According to DFT (PBEsol), Ag5In (space group R32) has a near-Fermi-level density of states (DOS, window half-width ≈ 0.4 eV) of 0.283 states/eV per atom. At the DFT (PBEsol) level, the (010) facet of Cu₃O₂F₂ (space group P2₁/c, monoclinic) (6.0 Å film) (remark: doubtful: two programs disagree under PBEsol) shows a magnetization M of 0.15 μB per atom. At the r2SCAN+SOC level, the Mo_{Ti} defect (14-fold site) in Ti₃MnRh₂ (space group P4/mmm, tetragonal) (1 in 12) shows a near-Fermi-level density of states (DOS, window half-width ≈ 0.4 eV) of 0.807 states/eV per atom. At the hybrid DFT (HSE06) level, LiAlSe₂ (space group I4̄2d, tetragonal) shows a harmonic average of the effective mass of holes over crystal directions of 0.565 m0.